Relaxed structures from a DFT study of Ta on Si's site at the C core of the 90° Shockley partial in SiC (F-43m)

They can include metastable forms and reference structures, such as a clean host or a free molecule. Learned potentials proposed many of the starting structures, and made any amorphous part.

The defect in the dipole's cell (C288Si287Ta, charge -1), relaxed in r2SCAN:
576
Lattice="15.0888 -15.1411 0.0158 16.9147 15.1411 -0.0209 0 0 12.3218" pbc="T T T"
C 15.711 -12.928 0.02
Si 17.458 -12.289 0.017
C 12.062 -10.406 0.015
C 17.394 -10.404 0.009
Si 13.841 -9.776 0.013
C 8.447 -7.871 0.015
C 13.824 -7.88 0.007
Si 22.661 -4.828 0.004
Si 6.598 -4.694 0.012
C 27.803 -2.872 0.035
C 6.523 -2.804 0.008
Si 24.387 -2.356 0.047
Si 2.87 -2.197 0.018
C 24.409 -0.554 0.042
C 2.616 -0.31 0.04
C 14.295 -0.312 -0.002
C 29.32 -0.322 0.008
Si 0.81 0.32 0.018
Si 27.476 0.275 0.037
Si 6.052 0.358 0.02
C 27.271 2.188 0.012
Si 23.574 2.764 0.004
Si 29.048 2.832 0.003
Si 12.827 2.902 -0.006
C 18.158 4.729 -0.007
C 23.561 4.694 0.001
C 12.868 4.768 -0.001
Si 19.958 5.345 -0.004
Si 25.364 5.344 0
Si 14.63 5.382 -0.004
C 9.337 7.24 -0.011
C 19.969 7.248 -0.002
C 14.633 7.261 0.001
Si 11.096 7.867 0.012
Si 16.398 7.891 -0.003
Si 21.757 7.885 0.002
C 11.062 9.735 0.034
C 16.358 9.778 -0.001
C 21.73 9.788 -0.003
Si 12.802 10.39 0.014
Si 18.123 10.409 -0.004
C 18.026 12.298 -0.006
Si 14.44 12.928 0.004
Si 10.914 0.502 0.135
Si 8.815 0.505 1.165
C 9.408 -2.73 1.448
C 20.032 -10.373 1.53
Si 16.507 -9.774 1.549
C 11.14 -7.867 1.549
C 16.488 -7.889 1.545
C 21.773 -7.89 1.532
Si 18.256 -7.26 1.541
Si 23.544 -7.293 1.542
Si 12.936 -7.244 1.549
C 18.279 -5.383 1.539
C 23.528 -5.448 1.547
C 7.549 -5.294 1.548
C 12.967 -5.345 1.546
Si 20.052 -4.773 1.539
Si 9.366 -4.658 1.508
Si 14.771 -4.726 1.543
C 20.125 -2.902 1.534
C 14.876 -2.835 1.543
Si 21.901 -2.31 1.549
Si 16.696 -2.205 1.532
Si 11.337 -2.149 1.524
C 22.189 -0.478 1.532
C 16.941 -0.32 1.519
Si 18.784 0.297 1.49
Si 30.176 0.316 1.543
C 3.263 2.225 1.539
C 13.65 2.222 1.534
C 18.977 2.191 1.517
C 8.451 2.318 1.465
Si 20.824 2.781 1.516
Si 4.984 2.899 1.519
Si 10.202 2.948 1.52
Si 15.43 2.851 1.532
C 15.497 4.739 1.534
C 20.858 4.697 1.529
C 26.278 4.713 1.543
C 10.221 4.796 1.532
Si 22.665 5.321 1.549
Si 6.698 5.397 1.504
Si 11.989 5.388 1.536
Si 17.279 5.367 1.532
C 11.985 7.252 1.544
C 17.29 7.259 1.536
C 22.671 7.25 1.542
Si 13.743 7.885 1.54
Si 19.071 7.888 1.536
C 13.704 9.762 1.544
C 19.039 9.785 1.537
Si 15.453 10.405 1.539
Si 20.818 10.429 1.536
C 15.361 12.289 1.535
Si 17.102 12.933 1.533
C 16.892 14.823 1.532
C 13.058 -12.927 1.563
Si 14.817 -12.295 1.56
C 14.742 -10.404 1.553
Si 11.154 -9.778 1.557
Si 7.546 -7.228 1.558
Si 25.261 -4.784 1.6
C 3.823 -2.815 1.56
Si 26.918 -2.23 1.595
Si 5.607 -2.146 1.571
C 26.705 -0.385 1.609
C 5.338 -0.259 1.617
C 11.756 -0.298 1.585
Si 3.481 0.341 1.571
Si 13.501 0.33 1.553
C 24.49 2.232 1.575
Si 26.342 2.796 1.557
C 25.197 -2.901 1.655
Ta 24.397 0.177 1.771
C 9.092 -0.277 2.892
Si 8.599 -2.103 3.021
Si 21.39 0.225 3.01
Si 7.581 2.945 3.014
C 7.582 4.797 3.039
C 15.719 -12.927 3.101
Si 17.467 -12.289 3.099
C 12.068 -10.403 3.097
C 17.397 -10.406 3.089
Si 13.845 -9.773 3.093
Si 19.15 -9.766 3.08
C 8.445 -7.875 3.097
C 13.827 -7.88 3.088
C 19.128 -7.897 3.08
Si 15.609 -7.254 3.085
Si 20.892 -7.284 3.075
Si 10.239 -7.223 3.085
C 15.641 -5.366 3.082
C 20.892 -5.434 3.079
C 10.255 -5.297 3.071
Si 22.657 -4.861 3.088
Si 12.079 -4.7 3.086
Si 17.426 -4.738 3.079
Si 6.65 -4.637 3.094
C 22.648 -3.049 3.094
C 17.525 -2.852 3.075
C 27.839 -2.89 3.104
C 12.161 -2.802 3.093
C 6.644 -2.669 3.094
Si 2.864 -2.199 3.095
Si 14.021 -2.189 3.085
Si 19.319 -2.231 3.068
C 2.628 -0.309 3.095
C 14.294 -0.306 3.104
C 19.551 -0.344 3.053
C 29.37 -0.32 3.092
Si 0.827 0.321 3.086
Si 10.865 0.348 3.088
Si 16.105 0.322 3.074
Si 27.538 0.289 3.077
C 21.691 2.137 3.073
C 11.017 2.238 3.055
C 16.289 2.212 3.068
C 27.287 2.197 3.096
C 5.825 2.348 3.07
Si 18.097 2.835 3.059
Si 29.059 2.839 3.084
Si 12.792 2.858 3.069
C 12.847 4.739 3.074
C 18.163 4.732 3.068
C 23.561 4.676 3.11
Si 19.964 5.349 3.068
Si 25.365 5.338 3.087
Si 9.344 5.4 3.067
Si 14.619 5.367 3.073
C 14.626 7.25 3.077
C 9.337 7.251 3.073
C 19.979 7.26 3.073
Si 11.1 7.864 3.083
Si 16.394 7.885 3.076
Si 21.772 7.902 3.078
C 11.077 9.724 3.098
C 16.355 9.773 3.077
C 21.761 9.828 3.075
Si 12.818 10.38 3.088
Si 18.12 10.406 3.076
C 18.023 12.296 3.073
Si 14.465 12.928 3.078
Si 6.015 0.498 3.219
Si 23.562 2.738 3.153
Si 24.314 -2.349 3.299
C 23.798 -0.614 3.914
Si 8.107 0.508 4.251
C 22.264 -0.525 4.448
C 8.441 2.317 4.548
C 13.06 -12.929 4.649
Si 14.821 -12.296 4.644
C 14.743 -10.405 4.635
C 20.031 -10.369 4.63
Si 11.155 -9.775 4.635
Si 16.508 -9.774 4.63
C 11.141 -7.867 4.626
C 16.488 -7.889 4.626
C 21.777 -7.889 4.616
Si 18.257 -7.26 4.62
Si 23.547 -7.29 4.631
Si 7.543 -7.23 4.636
Si 12.936 -7.245 4.626
C 18.278 -5.384 4.62
C 23.545 -5.442 4.636
C 7.547 -5.298 4.633
C 12.968 -5.349 4.621
Si 20.051 -4.777 4.616
Si 9.362 -4.661 4.623
Si 14.771 -4.729 4.621
C 20.113 -2.911 4.616
C 3.805 -2.833 4.628
C 14.877 -2.841 4.619
C 9.4 -2.733 4.619
Si 21.881 -2.345 4.612
Si 26.966 -2.271 4.641
Si 11.293 -2.152 4.648
Si 16.69 -2.206 4.613
Si 5.573 -2.147 4.632
C 26.768 -0.378 4.601
C 16.928 -0.32 4.611
Si 13.436 0.342 4.641
Si 18.735 0.308 4.584
Si 30.203 0.316 4.622
C 3.257 2.226 4.629
C 13.638 2.223 4.613
C 18.954 2.2 4.601
Si 15.427 2.847 4.607
Si 20.789 2.805 4.595
Si 26.357 2.811 4.645
Si 4.981 2.905 4.623
Si 10.197 2.901 4.594
C 15.494 4.737 4.613
C 20.845 4.713 4.611
C 26.286 4.719 4.626
C 10.217 4.765 4.602
Si 22.652 5.335 4.63
Si 6.7 5.395 4.591
Si 11.983 5.376 4.615
Si 17.278 5.363 4.609
C 11.983 7.243 4.622
C 17.288 7.255 4.615
C 22.666 7.257 4.622
Si 13.744 7.875 4.619
Si 19.069 7.883 4.614
C 13.71 9.748 4.623
C 19.034 9.778 4.614
Si 15.458 10.399 4.619
Si 20.812 10.42 4.614
C 15.371 12.286 4.618
Si 17.112 12.931 4.617
C 16.923 14.825 4.617
Si 25.303 -4.833 4.671
C 25.297 -2.998 4.722
C 5.165 -0.285 4.686
C 11.574 -0.268 4.691
Si 3.421 0.332 4.655
C 24.578 2.132 4.714
Si 25.002 0.228 4.975
C 7.826 -0.286 5.962
Si 21.466 0.241 6.019
Si 19.318 -2.227 6.141
Si 8.317 -2.138 6.094
C 19.596 -0.344 6.091
Si 16.089 0.322 6.143
Si 27.573 0.26 6.132
C 21.685 2.149 6.116
C 16.279 2.212 6.15
C 5.876 2.252 6.147
C 11.074 2.345 6.149
Si 18.086 2.838 6.141
Si 7.59 2.93 6.101
C 7.581 4.784 6.125
Si 9.346 5.382 6.142
C 9.341 7.232 6.15
C 15.719 -12.926 6.186
Si 17.464 -12.286 6.181
C 12.058 -10.411 6.178
C 17.399 -10.399 6.171
Si 13.839 -9.777 6.175
Si 19.15 -9.746 6.163
C 8.442 -7.878 6.177
C 13.822 -7.882 6.169
C 19.136 -7.875 6.161
Si 15.606 -7.255 6.166
Si 20.906 -7.26 6.156
Si 10.239 -7.238 6.166
C 15.638 -5.365 6.163
C 20.924 -5.39 6.158
C 10.268 -5.325 6.151
Si 22.7 -4.794 6.171
Si 6.597 -4.694 6.173
Si 12.086 -4.713 6.161
Si 17.425 -4.737 6.158
C 22.753 -2.916 6.168
C 27.847 -2.915 6.181
C 6.522 -2.804 6.17
C 12.189 -2.822 6.159
C 17.521 -2.85 6.155
Si 2.874 -2.198 6.181
Si 14.028 -2.196 6.158
C 2.627 -0.311 6.208
C 14.288 -0.313 6.159
C 29.375 -0.336 6.161
Si 0.828 0.321 6.19
Si 6.051 0.358 6.182
C 27.278 2.161 6.182
Si 23.543 2.752 6.191
Si 29.052 2.831 6.171
Si 12.827 2.901 6.153
C 18.155 4.732 6.152
C 23.55 4.683 6.17
C 12.867 4.767 6.156
Si 19.954 5.348 6.152
Si 25.352 5.333 6.162
Si 14.63 5.38 6.156
C 19.966 7.25 6.157
C 14.633 7.258 6.161
Si 11.104 7.847 6.17
Si 16.399 7.888 6.158
Si 21.755 7.886 6.16
C 11.083 9.703 6.195
C 16.36 9.774 6.161
C 21.728 9.789 6.156
Si 12.823 10.358 6.166
Si 18.124 10.406 6.158
C 18.031 12.295 6.159
Si 14.471 12.91 6.161
Si 24.524 -2.318 6.29
Si 10.915 0.501 6.295
C 25.082 -0.503 6.772
Si 8.816 0.503 7.326
C 26.591 -0.491 7.529
C 9.407 -2.731 7.609
C 22.126 -0.389 7.597
Si 18.748 0.306 7.649
C 8.451 2.315 7.625
C 13.06 -12.933 7.725
Si 14.819 -12.296 7.723
C 14.741 -10.406 7.715
C 20.033 -10.373 7.691
Si 11.131 -9.803 7.716
Si 16.508 -9.773 7.71
C 11.129 -7.884 7.709
C 16.489 -7.887 7.705
C 21.775 -7.891 7.692
Si 12.928 -7.253 7.709
Si 18.26 -7.254 7.701
Si 23.546 -7.303 7.701
Si 7.543 -7.229 7.717
C 23.54 -5.46 7.706
C 12.961 -5.351 7.707
C 18.285 -5.375 7.697
C 7.547 -5.295 7.708
Si 20.061 -4.76 7.695
Si 9.364 -4.659 7.669
Si 14.766 -4.73 7.704
C 20.134 -2.878 7.684
C 3.823 -2.815 7.724
C 14.869 -2.837 7.704
Si 21.91 -2.281 7.684
Si 26.957 -2.33 7.725
Si 16.685 -2.206 7.693
Si 5.608 -2.146 7.734
Si 11.336 -2.15 7.686
C 11.756 -0.299 7.747
C 16.923 -0.32 7.681
Si 3.485 0.341 7.738
Si 13.501 0.33 7.716
Si 30.178 0.312 7.704
C 3.265 2.226 7.703
C 13.65 2.222 7.696
C 18.959 2.196 7.677
Si 26.268 2.724 7.711
Si 20.796 2.797 7.675
Si 4.986 2.9 7.681
Si 10.203 2.944 7.682
Si 15.43 2.851 7.695
C 15.496 4.739 7.697
C 20.848 4.706 7.691
C 26.244 4.669 7.699
C 10.222 4.79 7.693
Si 22.654 5.331 7.709
Si 6.698 5.396 7.665
Si 11.991 5.38 7.698
Si 17.278 5.366 7.695
C 11.989 7.239 7.708
C 17.289 7.258 7.699
C 22.666 7.255 7.701
Si 13.745 7.876 7.705
Si 19.071 7.887 7.698
C 13.709 9.752 7.712
C 19.038 9.784 7.7
Si 15.457 10.397 7.704
Si 20.818 10.429 7.698
C 15.367 12.282 7.703
Si 17.105 12.929 7.699
C 16.893 14.821 7.7
Si 25.288 -4.846 7.765
C 25.26 -3.009 7.835
C 5.34 -0.26 7.781
C 24.374 2.11 7.774
Si 23.876 0.229 7.942
C 9.092 -0.277 9.053
Si 21.335 0.253 9.149
C 17.396 -10.406 9.25
Si 19.15 -9.766 9.241
C 13.822 -7.886 9.248
C 19.128 -7.895 9.24
Si 15.605 -7.258 9.245
Si 20.892 -7.282 9.234
Si 10.236 -7.228 9.245
C 15.639 -5.368 9.241
C 20.894 -5.428 9.234
C 10.254 -5.299 9.232
Si 22.661 -4.859 9.234
Si 12.078 -4.702 9.247
Si 17.425 -4.738 9.237
C 22.662 -3.039 9.215
C 17.523 -2.852 9.23
Si 14.021 -2.19 9.248
Si 19.314 -2.229 9.222
Si 8.599 -2.103 9.183
C 19.536 -0.341 9.202
C 29.278 -0.333 9.204
Si 10.866 0.347 9.25
Si 16.106 0.322 9.244
Si 27.406 0.265 9.172
C 21.661 2.149 9.234
C 11.018 2.237 9.217
C 16.289 2.211 9.234
C 27.25 2.168 9.23
C 5.826 2.346 9.232
Si 18.095 2.835 9.228
Si 29.035 2.82 9.232
Si 7.581 2.942 9.175
Si 12.793 2.857 9.233
C 12.847 4.737 9.239
C 18.162 4.731 9.233
C 7.581 4.794 9.199
Si 19.962 5.349 9.236
Si 25.353 5.332 9.242
Si 9.344 5.394 9.228
Si 14.619 5.367 9.239
C 9.337 7.243 9.234
C 14.625 7.25 9.245
C 19.978 7.259 9.237
Si 16.393 7.884 9.242
Si 21.771 7.905 9.24
C 16.354 9.772 9.245
C 21.76 9.829 9.236
Si 18.119 10.405 9.24
C 18.02 12.295 9.239
Si 14.451 12.919 9.237
C 15.718 -12.928 9.262
Si 17.466 -12.29 9.261
C 12.053 -10.419 9.254
Si 13.835 -9.782 9.252
C 8.442 -7.879 9.255
Si 6.65 -4.637 9.255
C 27.831 -2.896 9.28
C 12.16 -2.804 9.255
C 6.644 -2.67 9.256
Si 2.862 -2.2 9.259
C 2.622 -0.309 9.26
C 14.294 -0.306 9.269
Si 0.818 0.321 9.253
Si 23.53 2.77 9.297
C 23.544 4.692 9.265
Si 11.105 7.845 9.252
C 11.084 9.691 9.273
Si 12.815 10.366 9.258
Si 24.343 -2.355 9.355
Si 6.016 0.497 9.382
C 23.824 -0.52 9.687
Si 8.108 0.508 10.413
C 22.308 -0.532 10.504
Si 21.889 -2.356 10.738
C 8.441 2.317 10.71
Si 6.698 5.392 10.75
C 13.041 -12.934 10.796
Si 14.809 -12.302 10.799
C 14.736 -10.41 10.793
C 20.029 -10.371 10.79
Si 11.154 -9.776 10.794
Si 16.504 -9.778 10.79
C 11.141 -7.867 10.785
C 16.485 -7.891 10.785
C 21.772 -7.893 10.774
Si 18.254 -7.262 10.78
Si 23.542 -7.294 10.786
Si 7.544 -7.228 10.795
Si 12.936 -7.246 10.786
C 18.276 -5.384 10.777
C 23.529 -5.448 10.788
C 7.548 -5.298 10.794
C 12.969 -5.35 10.781
Si 20.049 -4.778 10.772
Si 25.282 -4.831 10.816
Si 9.363 -4.66 10.784
Si 14.773 -4.729 10.782
C 25.244 -2.99 10.842
C 20.115 -2.905 10.76
C 3.805 -2.834 10.79
C 14.881 -2.841 10.78
C 9.4 -2.732 10.78
Si 26.919 -2.254 10.808
Si 11.294 -2.152 10.81
Si 16.697 -2.206 10.776
Si 5.572 -2.147 10.793
C 26.706 -0.359 10.76
C 5.164 -0.285 10.847
C 16.943 -0.321 10.777
Si 3.419 0.332 10.816
Si 13.438 0.342 10.805
Si 18.76 0.304 10.764
Si 30.13 0.311 10.772
C 3.256 2.225 10.789
C 13.639 2.223 10.777
C 18.96 2.197 10.771
C 24.56 2.165 10.816
Si 15.428 2.847 10.773
Si 20.795 2.796 10.775
Si 26.344 2.816 10.79
Si 4.98 2.904 10.783
Si 10.197 2.901 10.756
C 15.494 4.736 10.777
C 20.848 4.708 10.78
C 26.285 4.722 10.78
C 10.217 4.766 10.765
Si 22.651 5.344 10.792
Si 11.983 5.375 10.782
Si 17.278 5.362 10.775
C 11.982 7.242 10.794
C 17.289 7.255 10.779
C 22.665 7.263 10.783
Si 13.74 7.88 10.788
Si 19.07 7.882 10.778
C 13.701 9.758 10.797
C 19.035 9.777 10.777
Si 15.45 10.404 10.785
Si 20.812 10.419 10.776
C 15.354 12.293 10.784
Si 17.097 12.933 10.778
C 16.878 14.825 10.767
C 11.575 -0.268 10.853
Si 24.911 0.277 10.89
C 7.826 -0.285 12.123
Si 21.609 0.203 12.229
Si 19.145 -9.752 12.323
C 19.127 -7.885 12.321
Si 15.607 -7.255 12.327
Si 20.894 -7.275 12.316
Si 10.245 -7.232 12.326
C 15.64 -5.365 12.324
C 20.897 -5.416 12.317
C 10.271 -5.322 12.311
Si 12.09 -4.711 12.322
Si 17.428 -4.738 12.32
C 22.667 -2.986 12.314
C 17.533 -2.851 12.315
C 12.193 -2.82 12.319
Si 14.033 -2.195 12.32
Si 19.339 -2.229 12.307
Si 8.318 -2.138 12.255
C 19.657 -0.351 12.259
Si 16.1 0.321 12.308
C 21.732 2.13 12.287
C 16.284 2.211 12.313
C 5.877 2.252 12.308
C 11.074 2.347 12.311
Si 18.092 2.835 12.309
Si 7.59 2.931 12.262
C 7.58 4.785 12.285
Si 9.345 5.387 12.303
